CaScPd2 in P4/mmm, #123 was studied in DFT-r2SCAN (remark: metallic, and in good metals electrons carry most of the heat), where its κe at 300 K (Wiedemann–Franz, PBEsol) equals 83 W/mK, its Pugh ratio (K/G) equals 2.53, its longitudinal speed of sound equals 4.40 km/s, its transverse elastic wave velocity vt equals 2.24 km/s, its average sound speed v_avg equals 2.51 km/s, its Debye temperature equals 276 K and its amorphous limit of the lattice thermal conductivity equals 0.68 W/mK.